formula; symmetry; system; method; remark; substitution energy E_sub [eV]
SnZnCu₂Se₄; I4̄2m, No. 121; Zr on the Sn site, 1 in every 5 substituted; vdW-DF; doubtful: it includes the strain energy of another functional's geometry; -2.4
HfSnS3Se; P-1; As substituting for S (site 1 of 3), 1 in 12; rVV10; -; 1.9
PdY₂As₂; P6₃mc, No. 186; Pt on the Pd site, 1 in every 8 substituted; AM05; doubtful: it includes the strain energy of another functional's geometry; -0.1
NiPt₄Fe₃; Pmma, No. 51; Mn on the Fe site (site 2 of 3), 1 in every 12 substituted; r2SCAN; doubtful: the cells may differ in a second way, such as a distortion that only some of them made, so their differences needn't come from the stated change; -0.5
NbTa₃K₄O₁₂; R3̄m, No. 166; Sr on the K site (site 1 of 2), 1 in every 8 substituted; r2SCAN+rVV10+SOC; -; -2.2
CaGe2O5; P-1; Br substituting for O (site 1 of 5), 1 in 20; WC; doubtful: it includes the strain energy of another functional's geometry; 4.7
NiAs-type MgTe; -; Bi on the Mg site, 1 in every 24 substituted; PBEsol; doubtful; 2.4
Al₃GaAs₄; I4̄2m, No. 121; Si on the Al site (site 1 of 2), 1 in every 15 substituted; HSE06; doubtful: it includes the strain energy of another functional's geometry; 2.4